Simulation summary

According to HSE06 hybrid DFT, Cu on Ge's site in rutile GeO2 in P42/mnm (charge +1, spin 2, about C2v symmetry, nucleus: O with 3 Ge at 1.86 to 1.93 Å, 4.45 Å from the atom with the most spin, mean of 4 alike) has an isotropic part of the ¹⁷O hyperfine tensor of -0.79 MHz, a ¹⁷O dipolar hyperfine coupling T (A∥ = a_iso + 2T) of -1.38 MHz, a quadrupolar coupling constant χ of oxygen-17 of 7.63 MHz, a ηQ of 0.09, a Voronoi spin population of the atom of 0.026 electrons and a Ns↑ − Ns↓ in the atom's PAW sphere of 0.001 electrons. At the r2SCAN+rVV10 level, a substrate-free Hf0.5Zr0.5O2 film 6 cation layers thick, cut parallel to the (010) plane of the antipolar Pbca crystal (indexed on a 10.0 × 5.2 × 5.1 Å cell, Hf and Zr in alternate planes, with 2 HF taken up on each face per 51 Å² cell) (remark: not checked against measurements; the bare film is only metastable; sensitive to the arrangement of H) shows a change in ionization potential relative to the bare film (from the bulk VBM, averaged over both surfaces) of -0.87 eV. According to r2SCAN on HSE06 geometries, a vanadium-for-Si substitution in 4H-silicon carbide (4H polytype, charge 0, spin 1/2, on the quasi-cubic site of Si, about Cs symmetry, nucleus: Si with 4 C at 1.87 to 1.89 Å, 3.09 Å from the atom with the most spin, mean of 2 alike, the higher in isotropic coupling's size of 2 such) has a Voronoi spin population of the atom of 0.008 electrons. At the binary-encounter-Bethe (BEB) theory on G0W0 levels//ωB97X-D3(BJ) level, gaseous SiCl2(OtBu) (name: (tert-butoxo)dichlorosilicon) (remark: not checked against measurements) shows a total EI cross section (70 eV) of 22.6 Å², a total EI cross section (100 eV) of 21.9 Å², a total EI cross section (200 eV) of 17.2 Å², a total EI cross section (500 eV) of 9.99 Å² and a total EI cross section (1000 eV) of 6.03 Å². At the harmonic transition-state theory on r2SCAN+rVV10//rev-vdW-DF2 level, the dissociation of adsorbed CH3OH to adsorbed CH3 and OH on the Ru(10-15) surface with C2H5 preadsorbed at a coverage of 5.9 nm⁻² (1.35 nm² cell) (remark: the same calculation in rev-vdW-DF2 missed its lab check on clean surfaces' barriers; the layer rearranges into a higher form than its reference, and a lower one may exist; the layer rearranges into a lower form than its reference; the layer has a lower arrangement that the search missed; the search may have missed a lower arrangement of the layer) shows a log10(k_rev/s⁻¹) at 300 °C, per site at unit coverages of -4.0. According to PBEsol on HSE06 geometries, N on As's site next to S on As's site in zinc-blende GaAs in F-43m (charge 0, spin 1/2, about Cs symmetry, nucleus: Ga with 4 As at 2.45 to 2.47 Å, 4.36 Å from the atom with the most spin, mean of 2 alike) (remark: this charge is never the stable one; probably depends on the cell's size; the isotropic part lacks core polarization) has a ⁶⁹Ga isotropic hyperfine coupling of 75.0 MHz and a Ga-69 dipolar hyperfine constant A_dip (A∥ = A_iso + 2A_dip) of 1.95 MHz. At the LAK with a full core hole on r2SCAN geometries level, an O atom (neighbours Zn at 1.97 Å (which has 4 O), In at 2.10 Å (5 O), Zn at 2.10 Å (4 O), In at 2.33 Å (6 O); 1.61 Å from the defect) at an O vacancy (charge +2; the missing O was bonded to 1 In and 2 Zn; nearest metals Zn at 2.0 Å, Zn at 2.1 Å, In at 2.3 Å, Zn at 3.2 Å and In at 3.6 Å) in a-InZnO (In:Zn = 5:1) (1 eV broadening, energy scale calibrated to ZnO's measured peak) (remark: not checked against measurements; a learned potential made the glass) shows an oxygen K-edge photoabsorption cross section at peak 1 of 3 of 0.93 Mb, a σ_peak (O K-edge, 2nd of 3 peaks) of 0.72 Mb and a peak absorption cross section σ_peak at the oxygen K edge (3rd peak out of 3) of 0.62 Mb. At the ωB97M-V/SMD//B3LYP-D4 level, the first transition state in the aqueous cleavage of the Si-O bond of Si(OH)2F-OH by H2F3⁻ (3 further explicit waters, etchant at 1 mol/L, associative path; at this point: Si-F forms) shows a Wiberg index of the scissile Si–O bond to the leaving group of 0.75, an IAO charge on the central Si atom of 1.96 e, an IAO charge on the leaving O of -0.91 e and a WBI(Si–F, forming) of 0.20. According to r2SCAN meta-GGA, interstitial Ta in MgZn3Se4 in P-43m (an ordered alloy) has a d_min(Ta–Se), q = +5 of 2.40 angstrom, a d_min(Ta–Se), q = +4 of 2.46 angstrom, a d_min(Ta–Se), q = +3 of 2.67 angstrom, a d_min(Ta–Zn), q = +2 of 2.74 angstrom, a d_min(Ta–Zn), q = +1 of 2.51 angstrom and a d_min(Ta–Se), q = -1 of 2.59 angstrom. At the r2SCAN+rVV10 level, layered hexagonal (held flat) GaN with In on 16.7% of the cation sites (clamped to the wurtzite phase's (0001) plane at -1% biaxial strain, one quasi-random Ga40In8N48 cell) shows an effective coordination number around Ga of 3.1, an average length of bonds to Ga of 1.837 angstrom, an effective coordination number around In of 3.5, an average length of bonds to In of 2.056 angstrom, an effective coordination number around N of 3.0 and an average length of bonds to N of 1.854 angstrom. According to HSE06-D3(BJ)//r2SCAN+rVV10, the etch step (*Ge)(*Si)(*SiH)GeH + H2O2(g) → (*Si)(*SiH)GeH(OH) + *Ge(OH) (H2O2 breaking the Ge-Ge back bond) on dimerized Si0.5Ge0.5(100)-(2×1) with all dimer atoms singly capped by hydrogen (at the Ge that starts bonded to H at 1.54, Si at 2.40, Si at 2.46 and Ge at 2.44 Å, whose 2.44 Å bond breaks, 1.22 nm² cell) (remark: its k-points omit Γ, so the gap may be too wide; one random arrangement of the alloy) has a computed thin-slab energy gap before the reaction step, taking surface states into account of 2.07 eV, a HOMO level of the slab before the etch step (E_vac = 0) of -5.26 eV, a lowest unoccupied level of the slab relative to the vacuum level before reaction of -3.19 eV, a computed gap between the highest occupied and lowest unoccupied levels of the thin slab, surface states included, after the step and loss of any gaseous product of 2.17 eV, a highest occupied energy level of the slab relative to vacuum after the reaction step and removal of any gaseous product of -5.04 eV and a bottom of the slab's unoccupied states relative to vacuum at the end of the step, with any evolved gas removed of -2.87 eV. According to LAK ΔSCF on r2SCAN geometries, the O atom (of those within 4 Å) whose 1s level changes most at an O vacancy holding one H (charge -1; with two electrons trapped on metals) in amorphous phase of In-Ga-Zn-O with 2:1:3 cation stoichiometry (remark: not checked against measurements; a learned potential made the glass; most sites may ionize in a larger cell; some sites aren't minima in HSE06; some sites include a lasting rearrangement of the glass; most sites are probably less stable than at charge +1) has a 1-standard-deviation spread of the O 1s XPS chemical shift over 25 sites of 0.43 eV.